With r2SCAN+rVV10 on rescaled r2SCAN geometries, we obtain for S at a vacancy trap on the Si sublattice of Ni3Si (Pm-3m) (S coordinated by 12 Ni) (remark: not checked against measurements; the small cell strains the interstitial, raising its energy) an interstitial S–vacancy binding energy without zero-point correction (positive = attractive) of 5.70 eV and a S–vacancy binding energy (relative to interstitial S, positive for attraction, with r2SCAN ZPE correction) of 5.75 eV.